DFT results

[r2SCAN+rVV10] C11H6O4 (P-1): electrons per atom (filled shells, C 2p) = 2.6, band centre from the valence band top (filled shells, C 2p) = -5.19 eV, electrons per atom (filled shells, H 1s) = 0.7, band centre from the valence band top (filled shells, H 1s) = -5.58 eV, electrons per atom (filled shells, O 2p) = 4.5, band centre from the valence band top (filled shells, O 2p) = -4.20 eV
[r²SCAN] intermetallic Ta2MnPd9 (No. 123): electrons per atom (filled shells, Ta 5d) = 3.7, band centre from the Fermi level (filled shells, Ta 5d) = -4.06 eV, electrons per atom (filled shells, Mn 3d) = 5.4, band centre from the Fermi level (filled shells, Mn 3d) = -3.52 eV, electrons per atom (filled shells, Pd 4d) = 9.3, band centre from the Fermi level (filled shells, Pd 4d) = -3.91 eV
[r²SCAN] LiCmP4O12 (No. 15): electrons per atom (filled shells, Cm 6d) = 1.1, band centre from the valence band top (filled shells, Cm 6d) = -4.06 eV, electrons per atom (filled shells, Cm 5f) = 7.1, band centre from the valence band top (filled shells, Cm 5f) = -0.36 eV, electrons per atom (filled shells, P 3p) = 1.1, band centre from the valence band top (filled shells, P 3p) = -6.28 eV
[r2SCAN+rVV10] C5H5Cl2CuNO (P21/c): electrons per atom (filled shells, N 2p) = 2.6, band centre from the valence band top (filled shells, N 2p) = -7.31 eV, electrons per atom (filled shells, H 1s) = 0.7, band centre from the valence band top (filled shells, H 1s) = -6.21 eV, electrons per atom (filled shells, Cu 3d) = 9.3, band centre from the valence band top (filled shells, Cu 3d) = -1.88 eV
[r²SCAN] cerium technetium iridium silicide (CeTcIrSi2) (No. 119): electrons per atom (filled shells, Ir 5d) = 8.0, band centre from the Fermi level (filled shells, Ir 5d) = -3.34 eV, electrons per atom (filled shells, Si 3p) = 2.7, band centre from the Fermi level (filled shells, Si 3p) = -3.63 eV
[r²SCAN] intermetallic La5Cu2Ag (No. 140): electrons per atom (filled shells, Ag 4d) = 9.7, band centre from the Fermi level (filled shells, Ag 4d) = -5.20 eV
[r²SCAN] intermetallic Mg6PtCu2 (No. 71): electrons per atom (filled shells, Pt 5d) = 9.5, band centre from the Fermi level (filled shells, Pt 5d) = -3.26 eV, electrons per atom (filled shells, Cu 3d) = 9.9, band centre from the Fermi level (filled shells, Cu 3d) = -3.37 eV
[r²SCAN] LaRh3Bi2 (P21/m): electrons per atom (filled shells, Bi 6s) = 1.7, band centre from the Fermi level (filled shells, Bi 6s) = -11.44 eV, electrons per atom (filled shells, Bi 6p) = 3.2, band centre from the Fermi level (filled shells, Bi 6p) = -3.51 eV
[r²SCAN] Ba2Lu(BO3)2Cl (P21/m): electrons per atom (filled shells, Ba 5p) = 5.9, band centre from the valence band top (filled shells, Ba 5p) = -10.79 eV, electrons per atom (filled shells, Lu 5d) = 1.2, band centre from the valence band top (filled shells, Lu 5d) = -3.35 eV, electrons per atom (filled shells, Lu 4f) = 14, band centre from the valence band top (filled shells, Lu 4f) = -1.71 eV
[r2SCAN+U] cobalt niobium oxide (Co4Nb2O9) (No. 165): electrons per atom (filled shells, Co 3d) = 7.2, band centre from the valence band top (filled shells, Co 3d) = -2.77 eV, electrons per atom (filled shells, Nb 4d) = 2.5, band centre from the valence band top (filled shells, Nb 4d) = -4.69 eV, electrons per atom (filled shells, O 2p) = 5.0, band centre from the valence band top (filled shells, O 2p) = -3.49 eV
[r²SCAN] intermetallic Sc2Zn2Sn (No. 127): electrons per atom (filled shells, Sn 5p) = 3.7, band centre from the Fermi level (filled shells, Sn 5p) = -3.03 eV
[r2SCAN+rVV10] Tl2PaBr4Cl2 (No. 12): electrons per atom (filled shells, Tl 6s) = 2.0, band centre from the valence band top (filled shells, Tl 6s) = -5.49 eV, electrons per atom (filled shells, Tl 6p) = 0.7, electrons per atom (filled shells, Pa 6d) = 2.3, electrons per atom (filled shells, Pa 5f) = 1.8, band centre from the valence band top (filled shells, Pa 5f) = -1.48 eV
[r²SCAN] intermetallic TiVMnCo (No. 99): electrons per atom (filled shells, Co 3d) = 7.8, band centre from the Fermi level (filled shells, Co 3d) = -2.51 eV
[r²SCAN] intermetallic La3Mg2Ga (No. 65): electrons per atom (filled shells, La 5d) = 2.5, band centre from the Fermi level (filled shells, La 5d) = -1.27 eV, electrons per atom (filled shells, La 4f) = 0.1, band centre from the Fermi level (filled shells, La 4f) = -0.72 eV, electrons per atom (filled shells, Ga 4s) = 1.3, band centre from the Fermi level (filled shells, Ga 4s) = -5.82 eV
[r²SCAN] Sc4ZrRh (C2/m): electrons per atom (filled shells, Sc 3d) = 1.8, band centre from the Fermi level (filled shells, Sc 3d) = -1.32 eV, electrons per atom (filled shells, Zr 4d) = 3.3, band centre from the Fermi level (filled shells, Zr 4d) = -0.97 eV, electrons per atom (filled shells, Rh 4d) = 8.4, band centre from the Fermi level (filled shells, Rh 4d) = -2.92 eV
[r²SCAN] lanthanum magnesium gold germanide (LaMg2AuGe) (No. 107): electrons per atom (filled shells, La 5d) = 2.2, band centre from the Fermi level (filled shells, La 5d) = -2.20 eV, electrons per atom (filled shells, La 4f) = 0.2, band centre from the Fermi level (filled shells, La 4f) = -1.61 eV, electrons per atom (filled shells, Au 5d) = 9.7, band centre from the Fermi level (filled shells, Au 5d) = -5.07 eV
[r²SCAN] UO2Cl2 (No. 62): electrons per atom (filled shells, Cl 3p) = 5.2, band centre from the valence band top (filled shells, Cl 3p) = -1.15 eV
[r²SCAN] Ca3Pt3Ga8 (Immm): electrons per atom (filled shells, Pt 5d) = 9.1, band centre from the Fermi level (filled shells, Pt 5d) = -3.52 eV, electrons per atom (filled shells, Ga 4s) = 1.1, band centre from the Fermi level (filled shells, Ga 4s) = -6.74 eV, electrons per atom (filled shells, Ga 4p) = 2.4, band centre from the Fermi level (filled shells, Ga 4p) = -3.36 eV
[r2SCAN+rVV10] cesium copper ruthenium chloride (Cs2CuRuCl6) (No. 164): electrons per atom (filled shells, Cl 3p) = 5.5, band centre from the Fermi level (filled shells, Cl 3p) = -3.79 eV
[r2SCAN+rVV10] Cs2CaGeBr6 (No. 225): electrons per atom (filled shells, Cs 5p) = 6.0, band centre from the valence band top (filled shells, Cs 5p) = -7.17 eV, electrons per atom (filled shells, Ge 4s) = 2.0, band centre from the valence band top (filled shells, Ge 4s) = -5.71 eV, electrons per atom (filled shells, Ge 4p) = 1.6, electrons per atom (filled shells, Br 4p) = 5.6
[r²SCAN] Nb15MoO40F (No. 5): electrons per atom (filled shells, Nb 4d) = 2.5, band centre from the valence band top (filled shells, Nb 4d) = -3.77 eV, electrons per atom (filled shells, Mo 4d) = 3.4, band centre from the valence band top (filled shells, Mo 4d) = -4.14 eV, electrons per atom (filled shells, O 2p) = 4.8, band centre from the valence band top (filled shells, O 2p) = -2.45 eV
[r2SCAN+U] CaFeGe2O6 (No. 14): electrons per atom (filled shells, O 2p) = 5.1, band centre from the valence band top (filled shells, O 2p) = -4.42 eV
[r²SCAN] intermetallic MnAu3 (No. 123): electrons per atom (filled shells, Mn 3d) = 5.5, band centre from the Fermi level (filled shells, Mn 3d) = -3.51 eV, electrons per atom (filled shells, Au 5d) = 9.7, band centre from the Fermi level (filled shells, Au 5d) = -4.66 eV
[r²SCAN] intermetallic Ca2Ag5Ga2 (No. 123): electrons per atom (filled shells, Ag 4d) = 9.8, band centre from the Fermi level (filled shells, Ag 4d) = -5.16 eV, electrons per atom (filled shells, Ga 4s) = 1.4, band centre from the Fermi level (filled shells, Ga 4s) = -6.70 eV, electrons per atom (filled shells, Ga 4p) = 2.8, band centre from the Fermi level (filled shells, Ga 4p) = -2.69 eV